{"formula": "CHC adlayer on Al-terminated RuAl(100)", "case": "1.07 nm² cell", "xc": "rev-vdW-DF2", "remark": "at best metastable in rev-vdW-DF2", "work function (11.2 per nm²) [eV]": 3.16, "mean Bader charge per adsorbate (11.2 per nm²) [e]": -1.15}
{"formula": "gaseous SbFBr", "case": "name: bromofluoroantimony", "xc": "ωB97M-V//ωB97X-D3(BJ)", "Sb 5p share of the orbital emptied by vertical ionization [%]": 80, "Br 4p share of the orbital emptied by vertical ionization [%]": 12, "F 2p share of the orbital emptied by vertical ionization [%]": 5, "root-mean-square radius of the orbital emptied by vertical ionization [Å]": 1.8}
{"formula": "single water molecule introduced into a-InGaZnO4 (remaining whole or reacting to form two -OH groups)", "case": "at a site beside a void where it rests at charge 0 as two hydroxyls, with O bonded to Ga at 1.83 Å, Zn at 1.92 Å, and O bonded to Ga at 1.91 Å, In at 2.11 Å", "xc": "DFT-HSE06", "remark": "a learned potential made the glass; not checked against measurements, and a related check on crystals missed; one site in one model; includes a lasting rearrangement of the glass", "energy as two hydroxyls less that as the whole molecule [eV]": -0.62}
{"formula": "loss of one Cl atom from adsorbed SiBr3Cl to the surface, forming SiBr3* and Cl*, on Si-terminated WSi2(112) in the tetragonal phase", "xc": "optB88-vdW//rev-vdW-DF2", "remark": "not checked against measurements", "reaction energy (each species adsorbed separately) [eV]": -1.60}
{"formula": "migration of Ga atoms along the symmetric Σ7 [-111] tilt grain boundary on the (321) plane in fcc Al", "xc": "DFT-PBEsol", "remark": "the same calculation in r2SCAN missed its lab check; may depend on the cell's width", "activation energy in the easiest direction minus the bulk's [eV]": -0.43, "activation energy in the easiest direction minus the bulk's, plus the segregation energy [eV]": -0.64}
{"formula": "SiBrCH3 on Si-terminated NbSi2(10-12)", "xc": "rev-vdW-DF2", "remark": "this method missed its lab check", "formation energy (against CH4(g), SiH4(g), HBr(g) and H2(g)) [eV]": -1.27}
{"formula": "an isolated pair of neutral Cd and La atoms", "case": "lowest electronic state found, head-on collision, by centre-of-mass energy", "xc": "scalar-relativistic ωB97M-V", "remark": "not checked against measurements", "distance of closest approach (at 1000 eV) [Å]": 0.732, "distance of closest approach (at 3000 eV) [Å]": 0.529}
{"formula": "Si-C cleavage by HF(aq) in Si(CH2SiH3)2(OH)-CH2SiH3 (cluster model for SiC or SiCO)", "case": "3 further explicit waters, etchant at 1 mol/L, dissociative path", "xc": "r²SCAN-D4/SMD//B3LYP-D4", "remark": "this method missed its lab check; the change with temperature is unreliable", "log10 of the Eyring rate per bond in s⁻¹ (80 °C, 1 mol/L of etchant)": -8.5}